Formula	Symmetry	System	Method	Remark	Surface energy [J/m²]
Ga3PAs2	Imm2	(100) face, d_slab = 3.9 Å	DFT-PBE	doubtful: it includes the strain energy of another functional's geometry	0.51
ordered Cd0.2Hg0.8Te	R3m	(11-20) face, d_slab = 6.9 Å	DFT-PBEsol	-	0.21
InAl2P2As	P3m1	(11-20) surface, 4.0 Å film	DFT (LDA)	doubtful: it includes the strain energy of another functional's geometry	0.77
RuWN2	P3m1	(11-20) surface, 4.2 Å film	DFT (LDA)	-	1.90
TiCrN2	P4/mmm	(110) face, d_slab = 4.2 Å	DFT-PBEsol	-	1.35
ordered Sn0.5Ge0.5O2	P-42_1m	(100) face, d_slab = 9.2 Å	CHGNet 0.3.0 (machine-learned potential)	-	0.75
ordered Ta0.5Nb0.5N	Imm2	(100) face, d_slab = 7.3 Å	PET-OMat-S (machine-learned potential)	-	2.71
C11b tungsten silicide	-	(110) face, d_slab = 11.4 Å	vdW-DF-C09	doubtful: it includes the strain energy of another functional's geometry	2.80